Calculated properties

TaLuO<sub>4</sub> in P2/c by HSE03 -> lowest Γ-point phonon frequency excluding acoustic modes (imaginary reported as negative) 84.72 cm⁻¹
ceria (CeO2) in Fm-3m, -1.5% uniaxial strain along [001] by DFT-PBEsol -> lowest Γ-point phonon frequency excluding acoustic modes (imaginary reported as negative) 285.5 cm⁻¹
PbO<sub>2</sub> in I4/m, uniaxially strained by -3% along [110] by DFT-r2SCAN -> lowest Γ-point phonon frequency excluding acoustic modes (imaginary reported as negative) 46.74 cm⁻¹
Be6ZnS2Se5 in R3m by DFT-r2SCAN -> lowest Γ-point phonon frequency excluding acoustic modes (imaginary reported as negative) 45.41 cm⁻¹
B3 MgTe, under biaxial strain of +0.8% in the (001) plane by DFT-PBEsol -> lowest Γ-point phonon frequency excluding acoustic modes (imaginary reported as negative) 236.3 cm⁻¹, direction-averaged optical dielectric constant 5.649, long-wavelength refractive index n<sub>∞</sub> averaged over polarisation directions 2.377, optical birefringence (extraordinary minus ordinary) -0.007
NbTa<sub>2</sub>SiC<sub>4</sub> in P3m1 by DFT-r2SCAN -> lowest Γ-point phonon frequency excluding acoustic modes (imaginary reported as negative) 75.07 cm⁻¹
VGaBa<sub>2</sub>O<sub>6</sub> in Fm-3m by DFT-r2SCAN -> lowest Γ-point phonon frequency excluding acoustic modes (imaginary reported as negative) 86.72 cm⁻¹
AlPdMg<sub>4</sub> in I422 by DFT (LDA) -> lowest Γ-point phonon frequency excluding acoustic modes (imaginary reported as negative) 119.2 cm⁻¹
HgZn3STe3 in R3m by DFT-r2SCAN -> lowest Γ-point phonon frequency excluding acoustic modes (imaginary reported as negative) 21.34 cm⁻¹
InAl<sub>2</sub>Ca<sub>2</sub> in Immm by DFT-PBEsol -> lowest Γ-point phonon frequency excluding acoustic modes (imaginary reported as negative) 45.93 cm⁻¹, λ<sub>e</sub>-ph 0.646, conduction-electron mean free path at 300 K 5.013 nm
KNa2TlBrCl3 in Pm by CAM-B3LYP -> lowest Γ-point phonon frequency excluding acoustic modes (imaginary reported as negative) 46.96 cm⁻¹
ordered Mg<sub>0.2</sub>Cd<sub>0.8</sub>Te in R3m, uniaxially strained by +1.5% along [1-100] by DFT-PBEsol -> lowest Γ-point phonon frequency excluding acoustic modes (imaginary reported as negative) 20.24 cm⁻¹